DFT results

GeSe (001)/AlSb (110) junction / r2SCAN+rVV10 / ideal work of separation: 0.45 J m⁻² / minimum distance across the interface d_min: 2.53 Å / interfacial dipole energy: -0.29 eV
GaAs/ZnS0.1875Se0.8125 heterojunction on a (110) GaAs substrate / HSE06 + spin-orbit coupling (remark: this method failed a lab check: barrier for electrons) / conduction band offset Ec(second layer) − Ec(first layer): 0.038 eV
Ca3PN (100)/TeO2 (101) junction / r2SCAN+rVV10 / ideal work of separation: 1.97 J m⁻² / minimum distance across the interface d_min: 1.89 Å / interfacial dipole energy: -0.95 eV
SiO2(amorphous)/HfO2(largely crystalline) with a layer of 75% Mo–25% Ta mixed oxide / r2SCAN (remark: a learned potential made the glass) / threshold voltage shift: -0.420 V / thickness increment Δt: 4.198 Å / formation energy per cation from the crystalline oxide: 0.000 eV
RuAs2 (001) deposited on tetragonal HfO2 (101) / r2SCAN+rVV10 with HSE06 band edges / valence band offset Ev(film) − Ev(substrate): 3.81 eV / conduction band offset Ec(film) − Ec(substrate): -1.49 eV
SrTiO3/CaSnO3 heterojunction on a (001) SrTiO3 substrate / a dielectric-dependent hybrid + spin-orbit coupling (remark: this method failed a lab check: barrier for electrons) / conduction band offset Ec(second layer) − Ec(first layer): 0.633 eV
β-Al0.75Ga1.25O3/β-Al1.5Ga0.5O3 heterojunction on a (001) β-Al0.75Ga1.25O3 substrate / a dielectric-dependent hybrid + spin-orbit coupling (remark: this method failed a lab check: barrier for holes) / valence band offset Ev(first layer) − Ev(second layer): 0.225 eV
BaO (100)/InGaSb2 (001) [zincblende (100)] junction / r2SCAN+rVV10 / ideal work of separation: 0.79 J m⁻² / minimum distance across the interface d_min: 1.89 Å / interfacial dipole energy: -3.04 eV